Computed values

Within HSE06 on r²SCAN geometries, an O atom (bonded to 2 In and 1 Ga at 1.85 to 2.14 Å) in low-density non-crystalline InGaZnO₄ (mass density 4.75 g/cm³) (quenched structure 5, no defects) (remark: such values missed their lab check; a learned potential made the glass) is found to have a ¹⁷O QCC (C_Q) of 3.54 MHz. An O atom (bonded to 4 In at 2.07 to 2.19 Å) in non-crystalline In–Ga–Zn oxide with [In]:[Ga]:[Zn] = 10:1:1 (quenched structure 1, no defects) was studied in LAK on r²SCAN geometries (remark: such values missed their lab check; a learned potential made the glass), where its ¹⁷O QCC (C_Q) equals -1.76 MHz.